DFT-r2SCAN gives Ga2Al3O8 (space group C2/m) (+2% (010) biaxial strain, out-of-plane dimension fixed) an electronic density of states near the Fermi level (within about 0.4 eV) of 0.411 states/eV per atom, a strain-induced change in total energy of 10.49 meV atom⁻¹ and a mean in-plane normal stress in the tension-positive convention of 8.175 GPa. DFT-HSE06 gives Hf3Ru2Ga (space group P4/mmm) an electronic density of states near the Fermi level (within about 0.4 eV) of 0.460 states/eV per atom and a highest phonon frequency at q = 0 for the cell used in the calculation of 210.6 cm^-1. AM05 gives Sc2Co2MnFeGe4 (space group C222) (remark: not the ground state; doubtful: the result may owe much to the strain of another method's geometry) an electronic density of states near the Fermi level (within about 0.4 eV) of 0.954 states/eV per atom, a spin polarization ratio near the Fermi energy of -26.41 % and a largest atomic spin magnetic moment of 2.627 μB. DFT-r2SCAN gives AlIn2Se2S2 (space group C2/m) an electronic density of states near the Fermi level (within about 0.4 eV) of 0.219 states/eV per atom, a highest phonon frequency at q = 0 for the cell used in the calculation of 267.4 cm^-1 and an energy relative to the composition-weighted average of In3Se2S2 and Al3Se2S2 in their C2/m forms of 39.95 meV atom⁻¹. DFT-r2SCAN predicts that Y3LuB4 (space group Cm) has an electronic density of states near the Fermi level (within about 0.4 eV) of 0.592 states/eV per atom, a highest phonon frequency at q = 0 for the cell used in the calculation of 936.5 cm^-1 and an energy relative to the composition-weighted average of YB and LuB in their Cmcm forms of 4.074 meV atom⁻¹. AM05 predicts that VMn2Zn (space group P4/mmm) (remark: doubtful) has an electronic density of states near the Fermi level (within about 0.4 eV) of 0.662 states/eV per atom, a spin polarization ratio near the Fermi energy of -26.09 % and a largest atomic spin magnetic moment of 2.417 μB. DFT-r2SCAN gives In7N3Sb4 (space group R3) (under 6 GPa) an electronic density of states near the Fermi level (within about 0.4 eV) of 0.182 states/eV per atom. TPSS predicts that Ta2Nb3V (space group R-3m) has an electronic density of states near the Fermi level (within about 0.4 eV) of 1.030 states/eV per atom.